First-principles data

tetragonal Cs2CuBrCl3 in I4mm
functional: HSE06
computed least direct gap: 1.83 eV

trigonal MgZn2Sb2 in P-3m1
functional: r2SCAN
elastic constant (C11): 92.8 GPa
elastic constant (C12): 45.7 GPa
elastic constant (C13): 25.7 GPa
elastic constant (C33): 98.3 GPa
elastic constant (C44): 9.5 GPa
elastic constant (C14): -3.5 GPa

trigonal SrBeAsH in P3m1
functional: r2SCAN
volume: 16.3 Å³/atom

trigonal LaMgIrO6 in P312
functional: r2SCAN
field gradient Vzz (La): -6.70 ×10²¹ V/m²
field gradient's asymmetry (La): 0.00
quadrupole coupling size (La): 33.3 MHz
highest NQR line (La): 7.15 MHz
field gradient Vzz (Mg): 0.28 ×10²¹ V/m²
field gradient's asymmetry (Mg): 0.00

triclinic Cs2Cu(SeO4)2 in P-1
functional: r2SCAN
mean electron effective mass: 49.00 m_e

Tl2UI2Br4 in C2/m
functional: r2SCAN+U
hole mass (at 13° from the normal to the bc plane): 2.4 m_e
hole mass (at 13° from c): 5.5 m_e
hole mass (along b): 6.3 m_e

Pb6Se5 in C2/m
functional: r2SCAN+rVV10
shear modulus: 17.5 GPa
Young's modulus: 46.0 GPa
Poisson ratio: 0.32
density: 8.28 g/cm³
hydrostatic bulk modulus: 41.6 GPa
universal anisotropy index: 8.1

Mg14MnAl in Amm2
functional: r2SCAN
mean Bader charge (Mn): -3.27 e
mean Bader charge (Al): -3.26 e

rhombohedral Hf3Fe2Co7 in R-3m
functional: r2SCAN
nearest neighbours (Co–Co): 2.38 Å
nearest neighbours (Fe–Co): 2.40 Å
nearest neighbours (Hf–Co): 2.77 Å
nearest neighbours (Hf–Fe): 2.82 Å

rhombohedral calcium hexafluorosilicate in R-3
functional: r2SCAN
volume: 13.5 Å³/atom

orthorhombic lithium hydrogen selenite in P212121
functional: r2SCAN
elastic constant (C44): 12.7 GPa
elastic constant (C55): 14.7 GPa
elastic constant (C66): 10.8 GPa

orthorhombic V2Ni3Ru in Cmmm
functional: r2SCAN
nearest neighbours (V–Ru): 2.47 Å
nearest neighbours (Ni–Ni): 2.48 Å

GdVO3 in P-1
functional: r2SCAN+U shifted to the HSE06 gap
refractive index at 589 nm (at 66° from c): 2.08
refractive index at 589 nm (at 28° from a): 2.19
refractive index at 589 nm (at 24° from b): 2.21

monoclinic Mg2InBi in P21/m
functional: r2SCAN+rVV10
quadrupole coupling size (Bi): 427 MHz
highest NQR line (Bi): 71.1 MHz

orthorhombic TaNb12Sb3 in Pmmm
functional: r2SCAN
mean Bader basin volume (Ta): 19.6 Å³
mean Bader basin volume (Nb): 17.1 Å³
mean Bader basin volume (Sb): 23.5 Å³

monoclinic Ca2PtScO6 in P21/c
functional: r2SCAN
magnetisation: 0.098 T
spin polarisation at Fermi level: -90 %

cubic BaPdGe in P213
functional: r2SCAN
plasma frequency: 2.13 eV
rms Fermi velocity: 4.54 ×10⁵ m/s
resistivity times mean free path: 49.6 ×10⁻¹⁶ Ω m²

tetragonal Nb4MoMn5 in P4/mmm
functional: r2SCAN
net magnetic moment: 0.33 μB/atom

triclinic C9H11N3O2 in P-1
functional: HSE06
computed least direct gap: 4.52 eV
computed band gap with spin-orbit coupling: 4.50 eV

tetragonal Fe4Pt5Zn in P4/mmm
functional: r2SCAN
electrons per atom (filled shells, Fe 3d): 6.5
band centre from the Fermi level (filled shells, Fe 3d): -3.36 eV
electrons per atom (filled shells, Pt 5d): 9.1
band centre from the Fermi level (filled shells, Pt 5d): -3.75 eV
electrons per atom (filled shells, Zn 3d): 10
band centre from the Fermi level (filled shells, Zn 3d): -7.51 eV

monoclinic LiFe4CrO8 in C2/m
functional: r2SCAN+U
electrons per atom (filled shells, Fe 3d): 5.7
band centre from the valence band top (filled shells, Fe 3d): -5.91 eV
electrons per atom (filled shells, Cr 3d): 4.1
band centre from the valence band top (filled shells, Cr 3d): -2.22 eV
electrons per atom (filled shells, O 2p): 5.2
band centre from the valence band top (filled shells, O 2p): -3.38 eV

monoclinic Y8P3S4 in C2/m
functional: r2SCAN
mean Bader basin volume (Y): 17.8 Å³
mean Bader basin volume (P): 30.8 Å³
mean Bader basin volume (S): 27.5 Å³

monoclinic CaMgCd4 in C2/m
functional: r2SCAN
resistivity times mean free path along worst axis: 12.5 ×10⁻¹⁶ Ω m²

rhombohedral BaMo6Te8 in R-3
functional: r2SCAN+rVV10
plasma frequency: 1.13 eV
rms Fermi velocity: 1.75 ×10⁵ m/s
resistivity times mean free path: 77.3 ×10⁻¹⁶ Ω m²
lowest plasma frequency: 0.87 eV
highest plasma frequency: 1.24 eV
resistivity times mean free path along best axis: 66.6 ×10⁻¹⁶ Ω m²